Within rev-vdW-DF2, RhCp(CO)2 adsorbed on Si-terminated MnP-type RhSi(011) (axes b < a < c) (remark: some starts fell apart, so it may be short-lived) is found to have a shortest interfacial Rh–Si bond, adsorbate Rh to surface Si of 2.37 Å, a nearest-neighbor distance from adsorbate Rh to surface Rh of 2.83 Å, a shortest interfacial C–Rh bond, adsorbate C to surface Rh of 2.03 Å, a max. Rh-C bond length (adsorbate) of 2.33 Å, a r<sub>max</sub>(C–C), adsorbate-internal bonds of 1.44 Å and a max. C-O bond length (adsorbate) of 1.19 Å. Within rev-vdW-DF2, adsorbed RhF on Rh(111) with preadsorbed Si at 15.9 atoms/nm² (surface cell area 1.01 nm²) is found to have a shortest interfacial Rh–Si bond, adsorbate Rh to surface Si of 2.26 Å, a nearest-neighbor distance from adsorbate Rh to surface Rh of 3.08 Å and a Rh–F bond distance in the adsorbate of 1.92 Å.